First-principles data

GaTa32Se7 in P4mm by r2SCAN+rVV10 -> net magnetization 0.00 μ_B/atom
GaRbPo2 in I4/mcm by HSE06 -> calculated minimum direct band gap 1.48 eV, calculated band-gap energy (incl. SOC) 0.50 eV, volumetric mass density 6.31 g/cm3, E_hull (compound itself excluded from the hull) 12 meV atom⁻¹
Ta5Si3B in P63/mcm by r2SCAN -> E_f -0.68 eV/atom
Nb3Se8Cl4 in P-1 by r2SCAN+rVV10 -> volume per atom 24.7 Å³/atom
Ru4TaHfSc2 in R-3m, (11-23) surface plane by r2SCAN -> work function φ 3.68 eV
Y15Ge32 in P321 by r2SCAN -> E_f -0.61 eV/atom
CaY7Si8Te24 in P312, (0001) surface by r2SCAN+rVV10 -> work function φ 6.02 eV
InLi2BS4 in Pc by a calculation of effective masses (r2SCAN on HSE06's structure, without spin-orbit coupling) -> magnitude of the exchange splitting of the conduction band edge 0.00 eV, energy of the next band above the CBM at the same k-point, relative to the CBM 0.36 eV, minimum energy spacing between the highest and second-highest valence bands near the band edge 0.03 eV, hole effective mass in the lightest direction 0.67 mₑ, m_h* along the heaviest direction 2.46 mₑ, abs(E_v↑ − E_v↓) 0.00 eV
boric oxide (B2O3) in P63/m by r2SCAN -> E_f -2.52 eV/atom; vs experimental value: B2O3 (hexagonal, P3121): formation enthalpy = -1272 kJ/mol
Sn7Ag4Se16 in R-3m by r2SCAN+rVV10 -> net magnetization 0.00 μ_B/atom
LiBa8Cu3As7O32S in P1 by r2SCAN+U -> volume per atom 17.2 Å³/atom
Mg7PuB16 in P6/mmm by r2SCAN -> volume per atom 9.9 Å³/atom
Au2CaTe2 in I41/amd by r2SCAN+rVV10 -> volumetric mass density 7.93 g/cm3, E_hull (compound itself excluded from the hull) 149 meV atom⁻¹, cohesive energy E_c 3.59 eV/atom
Ag16In16PSe15S15At in P1 by HSEsol -> E_f -0.51 eV/atom
Ca3LaH9 in Cm by r2SCAN -> E_f -0.66 eV/atom
Hf15WC16 in Im-3m by r2SCAN -> shear modulus 205 GPa, Young's modulus E 485 GPa